Computed values

Q: What does GGA-PBE give for orthorhombic zinc silicon nitride (Pna21)?
A: The maximum first-shell bond length around nitrogen is 1.765 Å.

Task: estimate the rev-vdW-DF2 result for boron nitride (Fmm2) (-2% [001] uniaxial strain).
Answer: maximum first-shell bond length around nitrogen 1.444 Å and mean lateral strain ε_lat 0.012 %

Task: estimate the GGA-PBEsol result for LaY3N4 (Cmmm) (+1% equibiaxial strain in (001)).
Answer: maximum first-shell bond length around nitrogen 2.548 Å and strain along the (001) plane normal -0.569 %

Task: estimate the r2SCAN+D3(BJ) result for B2NP (Amm2) (at p = 1 GPa).
Answer: maximum first-shell bond length around nitrogen 1.585 Å and relative volume change -3.204 %

Q: What does GGA-PBEsol give for GaAlN2 (Cm) (-1% equibiaxial strain in (100))?
A: The maximum first-shell bond length around nitrogen is 1.955 Å and the strain along the (100) plane normal is 0.754 %.

Q: What does GGA-PBE give for Y6ScInN8 (P2/m) (+1% equibiaxial strain in (001))?
A: The maximum first-shell bond length around nitrogen is 2.472 Å and the strain along the (001) plane normal is -0.491 %.

Task: estimate the GGA-PBEsol result for Ga2AlBN4 (Pm) (-3% equibiaxial strain in (001)).
Answer: maximum first-shell bond length around nitrogen 1.911 Å and strain along the (001) plane normal 1.636 %

Task: estimate the r2SCAN meta-GGA result for YInAlN3 (Imm2) (at p = 16 GPa).
Answer: maximum first-shell bond length around nitrogen 2.367 Å and relative volume change -6.997 %

Task: estimate the r2SCAN+rVV10 result for AlB3N4 (Imm2) (at p = 1 GPa).
Answer: maximum first-shell bond length around nitrogen 1.564 Å and relative volume change -2.586 %

Q: What does GGA-PBEsol give for Sc4InN5 (Immm) (+0.75% equibiaxial strain in (100))?
A: The maximum first-shell bond length around nitrogen is 2.326 Å and the strain along the (100) plane normal is -0.363 %.

Task: estimate the GGA-PBEsol result for Mg4SnGeSi2N8 (P1) (-2% [001] uniaxial strain).
Answer: maximum first-shell bond length around nitrogen 2.104 Å and mean lateral strain ε_lat 0.644 %

Task: estimate the DFT-LDA result for beta-TaNO (P21/c) (-0.8% equibiaxial strain in (010)).
Answer: maximum first-shell bond length around nitrogen 2.124 Å and strain along the (010) plane normal 0.583 %

Q: What does GGA-PBE give for Ti2CN (Pmm2) (+1.2% equibiaxial strain in (100))?
A: The maximum first-shell bond length around nitrogen is 2.200 Å and the strain along the (100) plane normal is -0.420 %.

Q: What does GGA-PBE give for BaCeNCl3 (Ima2) (+3.6% biaxial strain in the (001) plane)?
A: The maximum first-shell bond length around nitrogen is 2.099 Å and the strain along the (001) plane normal is 0.085 %.

Q: What does GGA-PBEsol give for TaW3C2N2 (Pmm2)?
A: The maximum first-shell bond length around nitrogen is 2.221 Å.

Q: What does GGA-PBE give for ZrNb2N3 (Immm) (+1.2% equibiaxial strain in (100))?
A: The maximum first-shell bond length around nitrogen is 2.312 Å and the strain along the (100) plane normal is -0.796 %.